{"compound": "Si (silicon)", "space_group": "Fd-3m", "system": "interstitial manganese atom at a 90° Shockley partial dislocation, Burgers vector 1/6⟨112⟩, line along ⟨110⟩, glide plane (111), core structure: glide set, with the double-period reconstruction, one defect per 15.4 Å of line", "method": "HSE06 on r2SCAN geometries", "remark": "the same calculation in r2SCAN missed its lab check", "binding energy to the dislocation (positive if they attract, Fermi level 0.09 eV above the valence band) [eV]": 0.43, "binding energy to the dislocation (positive if they attract, Fermi level 0.97 eV above the valence band) [eV]": 0.40}
{"compound": "dissociation of adsorbed SiH3CH3 into SiH2CH3* and H* on Si-terminated TaSi2(10-12) bearing 7.9 CH3O per nm²", "system": "cell cross-section 1.53 nm^2", "method": "optB88-vdW//rev-vdW-DF2", "remark": "the same calculation in rev-vdW-DF2 missed its lab check on clean surfaces' barriers; the surface itself rearranges; the layer rearranges into a lower form than its reference; an adsorbed state may be short-lived; it may split as it lands; the layer has a lower arrangement that the search missed; counts from the reactant's rearranged layer; the top may be too high, as its layer is in a higher form than the reactant's; the search may have missed a lower arrangement of the layer; may include a further rebuilding of the surface; the barrier may be far too high, as the top wasn't joined to the reactant; no saddle, as the path falls straight to the products", "energy of the proposed path's top above the adsorbed reactant [eV]": 0.66}
{"compound": "third transition state in the aqueous cleavage of the Si-Si bond of SiF2-Si on an edge of a ten-atom cage cut from silicon and capped with H, as on a (100) face (a cluster model of silicon) by HF2⁻ with NH4⁺", "system": "3 further explicit waters, etchant at 1 mol/L, its parts already together, associative path; at this point: Si-O forms and H transfer", "method": "ωB97M-V/SMD//B3LYP-D4", "intrinsic atomic orbital charge on the central Si [e]": 1.70, "intrinsic atomic orbital charge on the leaving Si [e]": -0.27}
{"compound": "monoclinic zirconia", "system": "substitutional Ni on the Zr site, charge 0, spin 1, about C1 symmetry, nucleus: O with 3 Zr at 2.03 to 2.18 Å, 4.52 Å from the atom with the most spin", "method": "HSE06", "remark": "a lower, rearranged state exists", "principal ¹⁷O hyperfine value (smallest in size) [MHz]": -0.05, "principal ¹⁷O hyperfine value (middle in size) [MHz]": 0.10, "principal ¹⁷O hyperfine value (largest in size) [MHz]": -7.64, "core-polarization part of the isotropic ¹⁷O hyperfine coupling [MHz]": 2.05}
{"compound": "zinc-blende gallium arsenide", "space_group": "F-43m", "system": "substitutional N on the As site adjacent to a Ga-on-As antisite defect, charge +1, spin 1/2, about C1 symmetry, nucleus: N with 4 Ga at 2.03 to 2.07 Å, part of the defect, 3.99 Å from the atom with the most spin", "method": "r2SCAN on HSE06 geometries", "remark": "in a test radical the isotropic part was over 25% off the all-electron value", "isotropic ¹⁴N hyperfine coupling a [MHz]": -0.14, "axial ¹⁴N hyperfine coupling b (A∥ = a + 2b) [MHz]": 0.32}
{"compound": "Ni atom inserted into amorphous Ta2O5", "system": "in the 0 charge state, mean over the most stable site of each cell", "method": "HSE06 on r2SCAN geometries", "remark": "not checked against measurements; a learned potential made the glass", "solution energy (against a free Ni atom) [eV]": -1.95}
{"compound": "α-quartz germanium dioxide", "space_group": "P3121", "system": "substitutional Si on the Ge site adjacent to substitutional F on the O site, charge 0, spin 1/2, about C1 symmetry, nucleus: F with 1 Si at 1.60 Å, part of the defect, 2.54 Å from the atom with the most spin", "method": "HSE06", "remark": "this charge is never the stable one; in a test radical the isotropic part was over 25% off the all-electron value", "principal ¹⁹F hyperfine value (smallest in size) [MHz]": 558, "principal ¹⁹F hyperfine value (middle in size) [MHz]": 559, "principal ¹⁹F hyperfine value (largest in size) [MHz]": 820, "core-polarization part of the isotropic ¹⁹F hyperfine coupling [MHz]": -48.7}
{"compound": "AlHF* on Al-terminated NiAl(100)", "method": "r2SCAN+rVV10//rev-vdW-DF2", "remark": "the same calculation in rev-vdW-DF2 missed its lab check", "formation energy (against Al(s) and HF(g)) [eV]": -2.77}
{"compound": "β-Si3N4(0001) with surface densities of 6.0 nm⁻² for NH2 and 6.0 nm⁻² for NH", "system": "band of the symmetric N-H stretch of NH2 bonded to Hf (2 modes per cell) at the reacting site after the step N-Hf(NH2)(NEtMe)2* + NH3 → N-Hf(NH2)2(NEtMe)* + HNEtMe (earlier: Hf(NEtMe)4 binds at N-H and loses NEtMe as HNEtMe, then NH3 replaces the grafted group's NEtMe with NH2, releasing HNEtMe), supercell cross-section 1.5 nm²", "method": "r2SCAN+rVV10", "remark": "not checked against measurements; the product may have lower forms", "infrared intensity (per cell, field normal to the surface) [km/mol]": 3.0}
{"compound": "Ti substituting for Al at the Σ5 (310)[001] symmetric tilt grain boundary in θ-CuAl2", "system": "2.2 solute atoms/nm²", "method": "PBEsol + Landauer transport", "remark": "the same calculation in r2SCAN missed its lab check on pure metals' clean boundaries; may include another fault beside the boundary; may not be converged", "specific resistance added to the clean boundary's [fΩ m²]": 0.364, "specific resistance [fΩ m²]": 0.811, "mean electron reflection probability [%]": 43.7, "Landauer conductance per area [×10¹⁵ S/m²]": 0.5383}
{"compound": "aqueous cleavage of the Si-N bond of SiCl(OH)2-NHSiH3 (a cluster model of nitride with leftover Cl) by H2F3⁻", "system": "3 added explicit waters, c(etchant) = 1 mol/L, along the associative path", "method": "ωB97M-V/C-PCM//B3LYP-D4", "remark": "this method missed its lab check", "Gibbs energy of the product complex relative to the separated reactants (25 °C) [kJ/mol]": -29.3}
{"compound": "HfO2", "space_group": "Pca21", "system": "N on O's site next to interstitial H, charge +2, at a 3-fold site of O, C1 symmetry, local vibrational mode: the 2nd highest of 4, a bend or wag of H across its bond to N", "method": "PBEsol at r2SCAN's lattice", "harmonic wavenumber [cm-1]": 1320}
{"compound": "fluorosilicate glass (SiOF) with 7% F (modelled as Si36F8O68)", "system": "reaction Si-O + H2S → Si-SH + H-O of one molecule with one Si-O bond, at one 1.63 Å bond picked for a low transition state, with the attacked Si bonded to 4 O, and the leaving O to 2 Si at an angle of 132° to the bond", "method": "r2SCAN+rVV10", "remark": "the glass is a bond-switching model; the highest of 2 saddles; rough, as the saddle's unstable mode wasn't resolved", "zero-point correction to the transition-state energy (relative to the free gas and the empty glass) [eV]": 0.12}
{"compound": "a-Ga-Zn-O (cation ratio Ga:Zn = 1:5)", "system": "Zn atom (bonded to 4 O; 3.67 Å from the defect) (the higher in coupling of 2 such) at an O vacancy (charge +2; the missing O was bonded to 2 Ga and 1 Zn; nearest metals Ga at 1.9 Å, Zn at 2.2 Å, Zn at 3.3 Å, Zn at 3.5 Å and Zn at 3.5 Å)", "method": "LAK on r2SCAN geometries", "remark": "such values missed their lab check; a learned potential made the glass; includes a lasting rearrangement of the glass", "quadrupole coupling C_Q of ⁶⁷Zn [MHz]": 20.0}
{"compound": "substrate-free ZrO2 film 6 cation layers thick, cut parallel to the (-111) plane of the monoclinic P21/c crystal", "system": "with 2 H2O taken up on each face, doped with 1 Ge for Zr per 44 Å² cell, dopants in the second cation layer", "method": "r2SCAN+rVV10", "remark": "not checked against measurements", "mean effective coordination number of Ge": 5.7, "mean bond length of Ge [Å]": 1.923, "mean Bader charge of Ge [e]": 2.51, "mean change in the bond vectors far from the dopants [Å]": 0.02}
{"compound": "w-aluminum nitride", "system": "interstitial H atom adjacent to substitutional Zn on the Al site, spin state with total moment 0 μB for defect charge 0 and 1 μB for defect charge -1, metastable form of the defect at charge 0", "method": "HSE06", "remark": "one charge is never the lowest (negative U); one vibration describes it poorly; from an extrapolated curve; such barriers missed their lab check, and real ones can be far lower", "classical capture barrier from the configuration-coordinate curves (electron capture at charge 0) [eV]": 0.94, "Marcus capture barrier (electron capture at charge 0) [eV]": 0.78}
{"compound": "amorphous In-Ga-Zn-O (In:Ga:Zn = 5:1:6)", "system": "O atom (bonded to 1 In, 1 Ga and 1 Zn; 3.03 Å from the defect) at an O vacancy holding one H (charge +1; as H on metal; the missing O was bonded to 2 In and 2 Zn; nearest metals Zn at 2.0 Å, In at 2.1 Å, In at 2.1 Å, Ga at 3.7 Å and Ga at 3.7 Å)", "method": "r2SCAN", "remark": "such values missed their lab check; a learned potential made the glass; includes a lasting rearrangement of the glass", "quadrupole coupling C_Q of ¹⁷O [MHz]": 3.40, "field-gradient asymmetry η": 0.68}
{"compound": "reaction Sc(cyclo[C(CH2)CHCHCHCH])(MeCp)2* → Sc(MeCp)2* + cyclo[C(CH2)CHCHCHCH]* on Sc/Si-terminated ScSi(010) (axes c < a < b)", "method": "rev-vdW-DF2", "remark": "this method missed its lab check; an adsorbate's ring lies on the surface, and has nearly left its metal", "activation barrier from the adsorbed reactant [eV]": 0.50}
{"compound": "m-ZrO2 (P21/c) with 1.56% S on the anion sublattice", "system": "Zr32O63S supercell, zero stress", "method": "HSE06", "remark": "not checked against measurements", "calculated band gap (counting any defect levels) [eV]": 4.32}
{"compound": "gas-phase abstraction Rh(EtCp)(CO)2 + H → Rh(cyclo[C(CH2CH2)CHCHCHCH])(CO)2 + H2", "method": "ωB97X-D3(BJ)", "Hirshfeld charge on the Rh in the first product [e]": 0.21, "H-H distance (new bond in the second product) [Å]": 0.76, "H-H Mayer bond order (new bond in the second product)": 1.00}
{"compound": "gaseous BMe(OH)", "system": "name: hydroxo(methyl)boron", "method": "binary-encounter-Bethe (BEB) theory on G0W0 levels//ωB97X-D3(BJ)", "remark": "not checked against measurements", "total electron-impact ionization cross section at 8 eV [Å²]": 0.0135, "total electron-impact ionization cross section at 10 eV [Å²]": 0.259, "total electron-impact ionization cross section at 12 eV [Å²]": 0.484, "total electron-impact ionization cross section at 15 eV [Å²]": 0.979, "total electron-impact ionization cross section at 20 eV [Å²]": 2.52, "total electron-impact ionization cross section at 30 eV [Å²]": 4.79}
{"compound": "YF3(010)", "system": "reaction Y(HCOO)* + F* + HCOOH(g) → Y(HCOO)2* + HF(g) at a top Y atom (originally bonded to 8 F), 1.66 nm² cell", "method": "r2SCAN+rVV10", "remark": "not checked against measurements", "reaction energy of the ligand's uptake [eV]": -0.23}
{"compound": "Si0.5Ge0.5(100)-(2×1):H (one H bonded to each dimer atom)", "system": "band of the antisymmetric N-C stretch of CH3 bonded to N (3 modes per cell) at the reacting site after the step Si-H* + Hf(NMe2)4 → Si-Hf(NMe2)3* + HNMe2, supercell cross-section 1.2 nm²", "method": "PBEsol", "remark": "one random arrangement of the alloy; the product may have lower forms", "mean length of the stretching bonds [Å]": 1.443}
{"compound": "amorphous In-Ga-Zn-O (In:Ga:Zn = 3:2:1)", "system": "O atom (neighbours In at 2.08 Å (which has 5 O), In at 2.12 Å (6 O), In at 2.15 Å (6 O), In at 2.18 Å (6 O)), defect-free, melt-quenched sample 8, broadened by 1 eV, energy scale aligned to the experimental peak of ZnO", "method": "r2SCAN with half a core hole", "remark": "such values missed their lab check; a learned potential made the glass", "onset of the O K-edge absorption (where the cross-section reaches 0.25 Mb) [eV]": 531.84, "centroid of the O K-edge absorption (over 528 to 548 eV) [eV]": 538.90, "peak energy of the O K-edge absorption (1st of 2 peaks) [eV]": 533.7, "peak energy of the O K-edge absorption (2nd of 2 peaks) [eV]": 537.4}